First-principles data

Q: What does vdW-DF2 give for BuPO3H2 adsorbed on bare Mo(110) (coverage 0.65 per nm², intact) (remark: the same calculation in r2SCAN+rVV10 missed its lab check)?
A: The ΔE_ads (negative means binding) is -1.30 eV.

Q: What does PW6B95-D3(BJ)//ωB97X-D3(BJ) give for an intermediate of the gas-phase reaction MoO2Br2 + SiH3OSiOSiH3 → MoO2(SiBr(OSiH3)2)Br (singlet, with both the old and the new bonds; second reactant: a molecular model of a twofold Si, which is a silylene; surface modeled: silica) (remark: not checked against measurements)?
A: The H − H(separated reactants) at 298 K is -113.5 kJ/mol.

Q: What does binary-encounter-Bethe (BEB) theory on Hartree-Fock orbitals with an ωB97M-V threshold give for gaseous RuF(NH2) (name: amidofluororuthenium) (remark: not checked against measurements; its ionization threshold is unsure; Hartree-Fock's electronic state may differ from DFT's)?
A: The maximum total EI cross section is 8.21 Å² and the position of the maximum in the electron ionisation cross-section is 90 eV.

Task: estimate the RPBE on r2SCAN+rVV10 geometries result for a polar tetragonal (P4mm) BaTiO3(001) slab between the (001) faces of two short-circuited platinum electrodes (17 cation planes thick, ending in BaO, at -3% biaxial strain, fcc Pt strained to fit the film, single domain) (remark: not checked against measurements; an interface reacted).
Answer: out-of-plane electric field Ez inside the film (negative if antiparallel to P) 0.8 MV/cm

Q: What does DFT-HSE06 give for Hg substituting for Ga in monoclinic Ga2O3 (6-fold O-coordinated Ga site, mean distance 2.00 Å, total magnetic moment 1 μB for q = 0 and 0 μB for q = -1) (remark: such barriers missed their lab check, and real ones can be far lower)?
A: The classical electron trapping barrier from configuration-coordinate potential energy curves, defect charge 0 before capture is 0.54 eV and the Marcus-theory energy barrier to electron capture, initial charge 0 is 0.65 eV.

Q: What does rev-vdW-DF2 give for Mo(HI)NI2 bound to the (001) face of β-Mo2N terminated by both molybdenum and nitrogen (remark: this method missed its lab check; some starts fell apart, so it may be short-lived)?
A: The reaction energy to form it from solid molybdenum and gaseous HI, NH3 and H2 is -4.13 eV.

Q: What does HSE06+D3(BJ)//r2SCAN+rVV10 give for a cluster of 6 Ag atoms on a single layer of 1T-HfS2 (most favorable adsorption geometry found, cluster unreacted with the surface) (remark: the same calculation in r2SCAN+rVV10 missed its lab check; the program warned about an electronic state)?
A: The −E_form per atom of the adsorbed cluster, relative to isolated adatoms (positive = stable) is 0.50 eV, the cluster binding energy per atom with respect to atoms in vacuum (> 0 if bound) is 1.89 eV and the energy cost of dividing into two surface-bound clusters with 4 and 2 atoms is 1.47 eV.

Q: What does PBE0-D3(BJ)//ωB97X-D3(BJ) give for the gas-phase dissociative ionization e⁻ + NHSiMe3 → (CH3)2SiNH⁺ + CH3 + 2 e⁻ (parent molecule: trimethylsilylaminyl radical) (remark: not checked against measurements)?
A: The 0 K thermochemical threshold energy is 10.01 eV.

Task: estimate the r2SCAN+rVV10 result for atomic H adsorbed on α-cristobalite SiO2(101) with 4.9 single silanols per nm² (coverage of 0.61 nm⁻²).
Answer: minimum non-bonding separation of adsorbate H from surface Si 3.29 angstrom

Task: estimate the scalar-relativistic PBE0 result for an isolated system of one neutral zirconium atom and one neutral lanthanum atom (energy: CM frame, scattering: classical, potential: repulsive part, state: lowest found) (remark: not checked against measurements).
Answer: momentum-transfer cross section at 100 eV 5.52 Å², momentum-transfer cross section at 300 eV 3.53 Å², momentum-transfer cross section at 1000 eV 1.92 Å² and momentum-transfer cross section at 3000 eV 1.04 Å²

Task: estimate the HISS result for a Si dangling orbital (•Si≡Ge2Si) in the near-interface region of HfO2/SiO2 on (001)-oriented Si0.75Ge0.25 strained to the Si lattice (0.6 Å into the Si0.75Ge0.25 from interface 4, the lower (001) face of Si0.75Ge0.25 against SiO2, total charge +1, reaction: Si-H + H in a bond of the channel → bare Si + H2) (remark: one path at one site in one model; an end point may not be fully relaxed; the path dips below its end; the same calculation in HSE06 missed its lab check).
Answer: final-state energy relative to the isolated neutral dangling bond, gas-phase H2 and a hole at the Si0.75Ge0.25 VBM 0.42 eV

Task: estimate the DFT-HSE06 result for the Fe interstitial in corundum (Al2O3) (charge -1, spin 1/2, about C1 symmetry, nucleus: O with 3 Al at 1.73 to 1.87 Å, 2.77 Å from the atom with the most spin) (remark: this charge is never the stable one).
Answer: ¹⁷O isotropic hyperfine coupling constant 59.5 MHz, ¹⁷O axial hyperfine parameter b with A∥ = a + 2b 3.78 MHz, spin-up minus spin-down electron count in the atom's Voronoi cell -0.038 electrons, s-projected spin magnetization within the atom's PAW sphere -0.006 electrons and p-orbital spin population in the atom's PAW sphere -0.021 electrons